Simulation summary

We ran r2SCAN meta-GGA on the (1 0 0) facet of IrBiS (#29) (12.3 Å thick film) and found that its mean nearest-neighbour (NN) spacing is 2.447 Å, its film thickness t from the outermost nuclear positions is 11.06 Å and its shortest nearest-neighbor distance is 2.262 Å.
When a slab cut parallel to the (010) plane of Mg2PtAg3O6 (~14 Å thick ({11-20} of the parent hexagonal lattice), outermost Mg replaced by Ba) is calculated with DFT (PBEsol), the mean nearest-neighbour (NN) spacing is 2.029 Å, the out-of-plane distance between the outermost atoms is 13.37 Å and the substituent–host NN distance in the slab is 2.442 Å.
When the (10-11) surface of Cs3Bi2Cl9 (P321) (10.8 Å film) is calculated with DFT (PBEsol), the mean nearest-neighbour (NN) spacing is 2.814 Å, the film thickness t from the outermost nuclear positions is 9.978 Å and the shortest nearest-neighbor distance is 2.505 Å.
We ran r2SCAN meta-GGA on the (0001) facet of La2Pt6Zn (#164) (18.2 Å thick film) and found that its mean nearest-neighbour (NN) spacing is 2.649 Å, its film thickness t from the outermost nuclear positions is 16.07 Å and its shortest nearest-neighbor distance is 2.537 Å.
We ran r2SCAN meta-GGA on the (11-20) facet of Zr3MoAl2N2 (#156) (7.9 Å thick film) and found that its mean nearest-neighbour (NN) spacing is 2.259 Å, its film thickness t from the outermost nuclear positions is 6.553 Å and its shortest nearest-neighbor distance is 1.991 Å.
We ran r2SCAN meta-GGA on the (11-20) facet of InAl2 (#164) (7.5 Å thick film) and found that its mean nearest-neighbour (NN) spacing is 2.807 Å, its film thickness t from the outermost nuclear positions is 6.713 Å and its shortest nearest-neighbor distance is 2.666 Å.
When the (0 1 0) facet of Ta2MoN3 (#26) (8.9 Å thick film) is calculated with r2SCAN meta-GGA, the mean nearest-neighbour (NN) spacing is 2.021 Å, the film thickness t from the outermost nuclear positions is 8.034 Å and the shortest nearest-neighbor distance is 1.968 Å.
We ran r2SCAN meta-GGA on the (1 1 0) facet of Sc3Ru2Ir (#123) (4.5 Å thick film) and found that its mean nearest-neighbour (NN) spacing is 2.595 Å, its film thickness t from the outermost nuclear positions is 3.426 Å and its shortest nearest-neighbor distance is 2.515 Å.
When the (0001) facet of Pt8Ag (#162) (13.6 Å thick film) is calculated with r2SCAN meta-GGA, the mean nearest-neighbour (NN) spacing is 2.768 Å, the film thickness t from the outermost nuclear positions is 11.41 Å and the shortest nearest-neighbor distance is 2.763 Å.
When a (100) film of BaAg3In (about 8 Å thick, with Zn for the outermost Ag) is calculated with DFT (PBEsol), the mean nearest-neighbour (NN) spacing is 2.807 Å, the out-of-plane distance between the outermost atoms is 5.242 Å and the substituent–host NN distance in the slab is 2.609 Å.
When the (1 1 0) facet of V3C (#63) (8.4 Å thick film) is calculated with r2SCAN meta-GGA, the mean nearest-neighbour (NN) spacing is 2.144 Å, the film thickness t from the outermost nuclear positions is 7.495 Å and the shortest nearest-neighbor distance is 2.091 Å.
We ran HSE06 hybrid DFT on the (1 1 0) facet of Rb2MgCdF6 (#225) (11.9 Å thick film) and found that its mean nearest-neighbour (NN) spacing is 2.166 Å, its film thickness t from the outermost nuclear positions is 11.55 Å and its shortest nearest-neighbor distance is 1.868 Å.
When the (10-10) facet of La6RhSn2 (#189) (14.7 Å thick film) is calculated with r2SCAN meta-GGA, the mean nearest-neighbour (NN) spacing is 3.125 Å, the film thickness t from the outermost nuclear positions is 13.62 Å and the shortest nearest-neighbor distance is 2.855 Å.
We ran r2SCAN meta-GGA on the (001) surface of Y5AuTe4 (I4/m) (12.1 Å film) and found that its mean nearest-neighbour (NN) spacing is 2.927 Å, its film thickness t from the outermost nuclear positions is 9.672 Å and its shortest nearest-neighbor distance is 2.761 Å.
We ran r2SCAN meta-GGA on the (11-20) facet of La2SbSe (#166) (4.4 Å thick film) and found that its mean nearest-neighbour (NN) spacing is 2.944 Å, its film thickness t from the outermost nuclear positions is 2.776 Å and its shortest nearest-neighbor distance is 2.895 Å.
We ran DFT (PBEsol) on the (0 1 0) facet of IrPdSi2 (#11) (3.5 Å thick film) and found that its mean nearest-neighbour (NN) spacing is 2.294 Å, its film thickness t from the outermost nuclear positions is 1.891 Å and its shortest nearest-neighbor distance is 2.259 Å.
We ran r2SCAN+D3(BJ) on a two-dimensional (2D) nanosheet of TaMoS2Se2 (#10) (thickness of 3 layers) and found that its mean nearest-neighbour (NN) spacing is 2.466 Å, its out-of-plane distance between the outermost atoms is 15.80 Å and its mean spacing of neighbouring layers is 6.289 Å.
We ran DFT (PBEsol) on a slab cut parallel to the (010) plane of RuCuO4 (approximately 9 Å in thickness, {100}-oriented in the parent tetragonal frame, selenium in place of the outermost oxygen) and found that its mean nearest-neighbour (NN) spacing is 1.880 Å, its out-of-plane distance between the outermost atoms is 9.809 Å and its substituent–host NN distance in the slab is 2.319 Å.
When the (1 0 0) facet of SrB2C2 (#127) (13.5 Å thick film) is calculated with r2SCAN meta-GGA, the mean nearest-neighbour (NN) spacing is 1.755 Å, the film thickness t from the outermost nuclear positions is 12.43 Å and the shortest nearest-neighbor distance is 1.427 Å.
When the (10-10) facet of TaNi3 (#194) (8.8 Å thick film) is calculated with r2SCAN meta-GGA, the mean nearest-neighbour (NN) spacing is 2.440 Å, the film thickness t from the outermost nuclear positions is 6.994 Å and the shortest nearest-neighbor distance is 2.404 Å.
We ran r2SCAN meta-GGA on the (0 0 1) facet of Tl2CdGeSe4 (#121) (10.0 Å thick film) and found that its mean nearest-neighbour (NN) spacing is 2.640 Å, its film thickness t from the outermost nuclear positions is 9.512 Å and its shortest nearest-neighbor distance is 2.328 Å.
When a two-dimensional (2D) nanosheet of WMoO6 (#6) (thickness of 2 layers) is calculated with r2SCAN+rVV10, the mean nearest-neighbour (NN) spacing is 1.776 Å, the out-of-plane distance between the outermost atoms is 13.28 Å and the mean spacing of neighbouring layers is 6.972 Å.
When the (1 0 0) facet of NbVO5 (#129) (13.5 Å thick film) is calculated with HSE06 hybrid DFT, the mean nearest-neighbour (NN) spacing is 1.709 Å, the film thickness t from the outermost nuclear positions is 12.98 Å and the shortest nearest-neighbor distance is 1.566 Å.
We ran r2SCAN meta-GGA on the (110) surface of Hf3Co2Cu (P4/mmm) (4.4 Å film) and found that its mean nearest-neighbour (NN) spacing is 2.478 Å, its film thickness t from the outermost nuclear positions is 2.277 Å and its shortest nearest-neighbor distance is 2.434 Å.